Computed values

Formula & Space group & System & Method & Remark & Result \\
\hline
Ti atom dissolved interstitially in amorphous HfAl$_2$O$_5$ & - & charge state q = +2, lowest-energy site per supercell, averaged over supercells & r2SCAN & this method missed its lab check; a learned potential made the glass & nearest-neighbor distance of Ti 1.93 Å \\
cubic C & Fd$\bar{3}$m, No. 227 & Ti replacing C at the 90° Lomer dislocation, Burgers vector 1/2⟨110⟩, line along ⟨110⟩, glide plane (001), core structure: 5/7 ring, one defect per 10.1 Å of line & r2SCAN & the crystal between the cell's cores is strongly sheared & d$_{min}$(Ti–X) in bulk, X = any neighboring atom, charge state 0 1.80 Å; Löwdin charge of Ti in the bulk, charge state 0 0.89 e; relaxation volume Ω$_{rel}$ in the bulk for charge state 0 11.4 Å3 \\
extra Ti atom in porous organosilicate glass (SiCOH) with two methyl groups to three Si & - & charge state q = 0, lowest-energy site per supercell, averaged over supercells & r2SCAN & this method missed its lab check; the glass is a bond-switching model & nearest-neighbor distance of Ti 1.89 Å \\
interstitial Ti atom in amorphous hydrogenated silicon carbonitride, a-SiCN:H, containing 39 at.% H & - & charge state q = 0, lowest-energy site per supercell, averaged over supercells & r2SCAN & this method missed its lab check; the glass is a bond-switching model & nearest-neighbor distance of Ti 1.79 Å \\